Calculated properties

O vacancy close to the interface between SiO2 and 4H-SiC(1-100), 0.3 Å from interface 2 in a-SiO2, coordinated by 2 Si
functional: HSE06
remark: one site in one model; this method missed its lab check
+2/0 trap level above the valence band edge of 4H-SiC: 0.22 eV
ε(+2/0) relative to the conduction band minimum of 4H-SiC, measured downward: 2.91 eV
(+2/0) charge transition level above the VBM of amorphous SiO2: 2.71 eV
depth of the (+2/0) defect level below the conduction band edge of amorphous SiO2: 4.76 eV